HSE06 run on zinc-blende SiGe (#216), rhenium substitutional on silicon (Re_Si), an ordered alloy, charge 0, spin 1/2, about D2d symmetry, nucleus: Ge with 3 Si at 2.41 Å and 1 Re at 2.42 Å, 2.42 Å from the atom with the most spin, mean of 4 alike (remark: the isotropic part lacks core polarization) finished: isotropic ⁷³Ge hyperfine coupling a = 16.8 MHz, axial ⁷³Ge hyperfine coupling b (A∥ = a + 2b) = 1.02 MHz
PBEsol on HSE06 geometries run on tetragonal germanium dioxide, platinum substitutional on germanium (Pt_Ge), charge +1, spin 1/2, about D2h symmetry, nucleus: Ge with 6 O at 1.85 to 1.92 Å, 3.48 Å from the atom with the most spin, mean of 4 alike (remark: the isotropic part lacks core polarization) finished: isotropic ⁷³Ge hyperfine coupling a = 1.71 MHz, axial ⁷³Ge hyperfine coupling b (A∥ = a + 2b) = -0.02 MHz
PBEsol on HSE06 geometries run on germanium, substitutional cobalt impurity (Co_Ge), at the measured lattice, charge 0, spin 1/2, about C3v symmetry, nucleus: Ge with 4 Ge at 2.44 to 2.45 Å, 4.01 Å from the atom with the most spin, mean of 3 alike (remark: another electronic state than HSE06's; may be spin-contaminated; the isotropic part lacks core polarization) finished: isotropic ⁷³Ge hyperfine coupling a = -19.8 MHz, axial ⁷³Ge hyperfine coupling b (A∥ = a + 2b) = -0.95 MHz